Simulation summary

Mg6SnO8 [Fm-3m], ε_biax = +0.75% in the (001) plane; MACE-MPA-0 (machine-learned potential); elastic strain energy 0.772 meV atom⁻¹; average in-plane stress (σxx + σyy)/2 (tensile > 0) 1.496 GPa
In5GaP4Sb2 [Pmm2], -0.8% biaxial strain in the (010) plane; BEEF-vdW; elastic strain energy 1.192 meV atom⁻¹; average in-plane stress (σxx + σyy)/2 (tensile > 0) -0.815 GPa
CsH5P2O8 [P-1], under biaxial strain of +3% in the (100) plane, other dimensions fixed; GGA-PBEsol; elastic strain energy 1.574 meV atom⁻¹; average in-plane stress (σxx + σyy)/2 (tensile > 0) 1.106 GPa
K4Na2SbBi [P-6m2], -2.4% [1-100] uniaxial strain; r²SCAN; elastic strain energy 2.198 meV atom⁻¹; uniaxial stress σ (positive in tension) -0.755 GPa
Sb2Se2Te [R-3m], -1% uniaxial strain along [0001]; r2SCAN+D4; elastic strain energy 0.302 meV atom⁻¹; uniaxial stress σ (positive in tension) -0.290 GPa
HfMoN2 [P-6m2], under biaxial strain of -2.25% in the (10-10) plane, other dimensions fixed; PET-MAD-S 1.6 (machine-learned potential); elastic strain energy 24.67 meV atom⁻¹; average in-plane stress (σxx + σyy)/2 (tensile > 0) -16.88 GPa
Zr2Ti2Ru3N7 [R3m], ε_biax = -0.5% in the (0001) plane; PET-MAD-S 1.6 (machine-learned potential); elastic strain energy 0.771 meV atom⁻¹; average in-plane stress (σxx + σyy)/2 (tensile > 0) -2.498 GPa
CsPrCdSe3 [Cmcm], -2% biaxial strain in the (001) plane; MACE-MPA-0 (machine-learned potential); elastic strain energy 4.099 meV atom⁻¹; average in-plane stress (σxx + σyy)/2 (tensile > 0) -0.984 GPa
hexagonal La2O3 [P-3m1], +1% [11-20] uniaxial strain; LAK; elastic strain energy 0.422 meV atom⁻¹; uniaxial stress σ (positive in tension) 0.846 GPa
Ta6Al7 [R-3m], ε = -3% along [11-20], all other strain components zero; PET-OMat-S (machine-learned potential); elastic strain energy 14.01 meV atom⁻¹; uniaxial stress σ (positive in tension) -9.607 GPa
Ca2CdPBi [Cmc2_1], -0.75% [100] uniaxial strain; r²SCAN; elastic strain energy 0.456 meV atom⁻¹; uniaxial stress σ (positive in tension) -0.653 GPa
CdZnSSe [P6_3mc], ε_biax = +1% in the (10-10) plane; r²SCAN; elastic strain energy 1.372 meV atom⁻¹; average in-plane stress (σxx + σyy)/2 (tensile > 0) 1.048 GPa
Cu [Fm-3m], +3% [001] uniaxial strain; PET-OMat-S (machine-learned potential); elastic strain energy 2.562 meV atom⁻¹; uniaxial stress σ (positive in tension) 2.396 GPa
NiGe [P2_13], -2% [111] uniaxial strain; GGA-PBEsol; elastic strain energy 2.219 meV atom⁻¹; uniaxial stress σ (positive in tension) -2.509 GPa
C15b MgYNi4, ε = +2% along [110], all other strain components zero; PET-OMat-S (machine-learned potential); elastic strain energy 3.567 meV atom⁻¹; uniaxial stress σ (positive in tension) 3.936 GPa
β-As2Te3 [R-3m], +1.6% [0001] uniaxial strain; DFT-LDA; elastic strain energy 0.901 meV atom⁻¹; uniaxial stress σ (positive in tension) 0.642 GPa
α-Bi2O3 [P2_1/c], +1% [100] uniaxial strain; SevenNet-l3i5 (machine-learned potential); elastic strain energy 0.277 meV atom⁻¹; uniaxial stress σ (positive in tension) 0.515 GPa
YSc3In2N6 [Amm2], ε_biax = -2.4% in the (001) plane; PET-OMAD-S (machine-learned potential); elastic strain energy 16.03 meV atom⁻¹; average in-plane stress (σxx + σyy)/2 (tensile > 0) -9.202 GPa
Co2B [I4/mcm], ε_biax = -1.2% in the (001) plane; DFT-LDA; elastic strain energy 3.850 meV atom⁻¹; average in-plane stress (σxx + σyy)/2 (tensile > 0) -6.616 GPa
Cd3Hg2S3Te2 [I-4m2], +2.4% [001] uniaxial strain; GGA-PBEsol; elastic strain energy 1.187 meV atom⁻¹; uniaxial stress σ (positive in tension) 0.605 GPa
K2SI3Br3 [Fmm2], +0.8% biaxial strain in the (001) plane; r²SCAN; elastic strain energy 0.213 meV atom⁻¹; average in-plane stress (σxx + σyy)/2 (tensile > 0) 0.138 GPa
Sc2GaF9 [P-3m1], -3.6% [0001] uniaxial strain; PET-MAD-S 1.6+D3(BJ) (machine-learned potential); elastic strain energy 3.815 meV atom⁻¹; uniaxial stress σ (positive in tension) -2.150 GPa
MgMnRu2 [R-3m], under biaxial strain of +3% in the (0001) plane, other dimensions fixed; SevenNet-0 (machine-learned potential); elastic strain energy 21.12 meV atom⁻¹; average in-plane stress (σxx + σyy)/2 (tensile > 0) 7.684 GPa
GaAlSe2 [P-6m2], ε_biax = -3% in the (0001) plane; MACE-MPA-0+D3(BJ) (machine-learned potential); elastic strain energy 18.02 meV atom⁻¹; average in-plane stress (σxx + σyy)/2 (tensile > 0) -4.262 GPa
Ba4ZrTaRu2O12 [R-3m], ε_biax = -1% in the (0001) plane; MACE-MPA-0 (machine-learned potential); elastic strain energy 1.895 meV atom⁻¹; average in-plane stress (σxx + σyy)/2 (tensile > 0) -2.061 GPa
CaNb2S6 [C2/m], -1% [100] uniaxial strain; GGA-PBEsol; elastic strain energy 0.329 meV atom⁻¹; uniaxial stress σ (positive in tension) -0.396 GPa
Ti3InN [Pm-3m], -2.4% [001] uniaxial strain; r²SCAN; elastic strain energy -1.712 meV atom⁻¹; uniaxial stress σ (positive in tension) -0.317 GPa
MgHg3S4 [R3m], ε_biax = +1.5% in the (11-20) plane; r²SCAN; elastic strain energy 2.915 meV atom⁻¹; average in-plane stress (σxx + σyy)/2 (tensile > 0) 1.275 GPa
Ag2TeCl6 [R-3], +1% biaxial strain in the (11-20) plane, other dimensions held; r2SCAN+D3(BJ); elastic strain energy 0.258 meV atom⁻¹; average in-plane stress (σxx + σyy)/2 (tensile > 0) 0.372 GPa
delafossite YCuO2 [R-3m], ε_biax = +1% in the (0001) plane; r²SCAN; elastic strain energy 1.683 meV atom⁻¹; average in-plane stress (σxx + σyy)/2 (tensile > 0) 1.945 GPa
In6N4PAs [P3m1], under biaxial strain of +2% in the (0001) plane, other dimensions fixed; PET-OMAD-S (machine-learned potential); elastic strain energy 9.155 meV atom⁻¹; average in-plane stress (σxx + σyy)/2 (tensile > 0) 3.714 GPa
PdO2F [C222_1], ε_biax = +3% in the (010) plane; PET-OMAD-S (machine-learned potential); elastic strain energy 8.384 meV atom⁻¹; average in-plane stress (σxx + σyy)/2 (tensile > 0) 3.357 GPa